DFT results

CH3CH2I* → CH3CHI* + H* on Ru(0001) precovered with 4.9 C2H5/nm², slab cell with a surface area of 1.02 nm²; r2SCAN+rVV10//rev-vdW-DF2 (remark: the same calculation in rev-vdW-DF2 missed its lab check on clean surfaces' barriers; the layer has a lower arrangement that the search missed; the barrier may be too high, as the path starts above the reactants' lowest state; the layer rearranges into a higher form than its reference, and a lower one may exist; the search may have missed a lower arrangement of the layer; a reactant or product has no intact minimum; the clean surface's value is doubtful); transition-state destabilization relative to the clean surface, both energies referenced to the gas (positive = less stable): 1.97 eV